Simulation summary

Compound  Symmetry  System  Theory  Volume [Å^3/atom]
IrNiPb4  P4/mmm  -  AM05  23.3
L10 NiPd  P4/mmm  -  PBEsol  12.6
Ba4BiAsO8  Cmmm  -0.75% uniaxial strain along [100]  PBEsol  16.4
Pt2Ni2CuRu3  Fmmm  -  HSE06  13.0
Zr4C2SbP  P-6m2  -  PBEsol  16.4
trimagnesium dinitride (Mg3N2)  R-3c  at 4 gigapascals  r2SCAN  11.5
SnSi7  R3  -  PET-OMat-S (machine-learned potential)  19.8
Ag3CeBi2  P-3m1  -  PET-OMat-S (machine-learned potential)  25.2
SrMo2Si2C  P4/mmm  -  HSE06  16.3
TaVGa2  Amm2  (001) plane strained biaxially by +1.6%  HSE06  15.6
SrCaNi2Ag2Si4  C222  -  HISS  17.5
In2Sb2S3Te3  R-3m  -  r2SCAN+D3(BJ)  27.0